Q: What does LAK on r2SCAN geometries give for a Ga atom (bonded to 4 O; 2.88 Å from the defect) at interstitial H (charge +1; as a hydroxyl; nearest metals Ga at 2.4 Å, Ga at 2.5 Å, In at 2.6 Å, Ga at 2.9 Å and In at 3.3 Å) in amorphous In-Ga oxide (In:Ga = 1:2) (remark: such values missed their lab check; a learned potential made the glass; includes a lasting rearrangement of the glass)?
A: The quadrupole coupling C_Q of ⁷¹Ga is 17.8 MHz.

Q: What does r²SCAN give for C on O's site in HfO2 [Pca21] (on the O site with 4 Hf neighbours at a mean 2.18 Å, net spin 0 μB at charge +4 and 1 μB at charge +3, in a metastable form at charge +4) (remark: it has rearranged away from the named sites; such energies were too low in their lab check)?
A: The vertical emission energy if radiative (electron capture at charge +4) is 1.92 eV, the vertical photoionization energy (electron release from charge +3) is 4.71 eV, the vertical emission energy if radiative (hole capture at charge +3) is 0.23 eV and the vertical photoionization energy (hole release from charge +4) is 3.02 eV.

Q: What does transition-state theory on rev-vdW-DF2 with r2SCAN+rVV10's prefactor give for a single Mn adatom on the bare wurtzite ZnO(10-10) surface (remark: the same calculation in r2SCAN+rVV10 missed its lab check on barriers; the adatom is metastable, as it's lower once it enters or rearranges the surface)?
A: The rate per path of hopping in the easiest direction (25 °C) is 1.5e+08 s⁻¹, the rate per path of hopping in the easiest direction (100 °C) is 1.1e+09 s⁻¹, the rate per path of hopping in the easiest direction (250 °C) is 1.2e+10 s⁻¹ and the rate per path of hopping in the easiest direction (400 °C) is 4.3e+10 s⁻¹.

Task: estimate the transition-state theory on r2SCAN+rVV10 result for the etch step (*Si)GeCl3 + *Si-Cl → *Si-*Si + GeCl4(g), where the two that stay were already bonded before the step (GeCl4 leaving, with a neighbour's Cl; once the site has reacted with 2 HCl) on Si0.5Ge0.5(100)-(2×1), with one Cl on each dimer atom (at the Ge that starts bonded to Cl at 2.15, Cl at 2.15, Cl at 2.15 and Si at 2.43 Å, whose 2.43 Å bond breaks, 1.22 nm² cell) (remark: this method missed its lab check on barriers; includes the strain of a crowded layer; one random arrangement of the alloy).
Answer: log10 of the rate constant of crossing the barrier in s⁻¹ (25 °C) -17.3, log10 of the rate constant of crossing the barrier in s⁻¹ (250 °C) -3.9 and log10 of the rate constant of crossing the barrier in s⁻¹ (600 °C) 3.3

Task: estimate the r2SCAN on HSE06 geometries result for a complex of Zr-site La and Zr-site Al (La_Zr–Al_Zr) in m-ZrO2 (charge -1, spin 1/2, about C1 symmetry, nucleus: Al with 6 O at 1.86 to 2.16 Å, part of the defect, 1.88 Å from the atom with the most spin) (remark: this charge is never the stable one; the isotropic part lacks core polarization).
Answer: isotropic ²⁷Al hyperfine coupling a -12.6 MHz and axial ²⁷Al hyperfine coupling b (A∥ = a + 2b) 0.77 MHz

Q: What does DD-PBE0 on HSE06 geometries give for a complex of N at a substitutional site and C at a substitutional site (N_Ge–C_Ge) in diamond-cubic Ge (at the measured lattice, charge 0, spin 1/2, about C3v symmetry, nucleus: Ge with 4 Ge at 2.44 to 2.45 Å, 6.4 Å from the atom with the most spin, mean of 3 alike)?
A: The net spin on the atom (in its Voronoi cell) is 0.010 electrons.

Q: What does rev-vdW-DF2 give for the reaction Al(EtCp)Cl2* → AlCl2* + (EtCp)* on Al-terminated NiAl(100) (remark: this method puts whole depositions too far uphill; an adsorbate's ring lies on the surface, and has nearly left its metal)?
A: The reaction energy (each species adsorbed separately) is -0.43 eV.

Q: What does r2SCAN-D4//ωB97X-D3(BJ) give for the gas-phase oxidative addition of H2S to Rh(Me-amd)(CO)2 to give RhH(Me-amd)(SH)(CO)2 (Me-amd: N,N'-dimethylacetamidinate) (remark: the same calculation in ωB97M-V missed its lab check on activation energies)?
A: The activation enthalpy at 298 K (from separated reactants, singlet path) is 45.5 kJ/mol.